rev-vdW-DF2 gives an ordered monolayer of the phosphonic acid C12H11O3P (R-PO(OH)2 → RPO3H* + ½ H2, R = biphenyl-4-yl) on bare Ir(111) (5.24 molecules per nm², 2 per cell) (remark: not checked against measurements) a bare-substrate work function of 5.78 eV.
optB88-vdW on rev-vdW-DF2 geometries predicts that an ordered monolayer of the sulfonic acid C10H5F17O3S (R-SO3H → RSO3* + ½ H2, R = 1H,1H,2H,2H-perfluorodecyl) on bare Cu(100) surface (2.25 molecules/nm², 1 per cell) (remark: not checked against measurements; noisy by about 0.05 eV) has a bare-substrate work function of 4.85 eV.